First-principles data

formula; symmetry; case; theory; remark; result
LiCuInAlTe4; I-4; +3% uniaxial strain along [110], other dimensions held; DFT (r2SCAN); -; "average nearest-neighbor distance 2.674 Å; shortest bond length from Cu to its first coordination sphere 2.618 Å; maximum distance from Cu to its first-shell neighbors 2.655 Å"
Al₃BN₂P₂; P4̄m2, No. 115; biaxially strained by +2.4% in the (001) plane; optB88-vdW; without LO-TO splitting; highest Γ-point phonon frequency 682 cm-1
Al₂Se₅; I4/m, No. 87; biaxially strained by -1% in the (001) plane; r²SCAN+D3(BJ)-ATM; without LO-TO splitting; highest Γ-point phonon frequency 417 cm-1
K₂AuBr₂Cl₂; Cmmm, No. 65; -; hybrid DFT (HSE06); -; volume 32.9 Å^3/atom
CsK₂Rb₂F₅; C2/m, No. 12; -; DFT-PBEsol; -; calculated energy gap 5.66 eV
Sb₂SO₆; C2/c, No. 15; biaxially strained by -1.5% in the (010) plane; DFT (r2SCAN); -; static dielectric constant ε_0 12.1
SrMg₂Zr₂O₇; Imm2, No. 44; in the SrMg₂Ti₂O₇ lattice; DD-RSH-CAM; -; calculated smallest direct gap 7.217 eV
RuPt₂AgAl₂; P4̄m2, No. 115; -; DFT-PBEsol; -; "(ρλ)_ab 14.66 10⁻¹⁶ Ω m²; bulk resistivity × MFP, c direction 37.74 10⁻¹⁶ Ω m²; Hill-averaged Poisson ratio 0.422; longitudinal wave velocity of the polycrystalline aggregate 4.295 km s⁻¹; transverse sound velocity v_t of the polycrystalline aggregate 1.578 km s⁻¹; Debye temperature from elastic wave velocities 206.3 K"